At the rev-vdW-DF2 level, subsurface N interstitial in Mo(111) (the most weakly bound atom of an adsorbed layer of 9.7 N atoms/nm² (5 per cell), with the others left on the surface, most stable site up to 2.15 Å deep) (remark: the layer reconstructs the surface, and other reconstructions may be lower; metastable, as a structure with one of the layer's atoms under the surface lies lower) shows a height of N above the clean surface's top atoms of -2.34 Å, a distance from N to the nearest Mo of 1.97 Å, a distance from N to the nearest other N of the layer of 3.20 Å and a Bader charge of N of -1.40 e.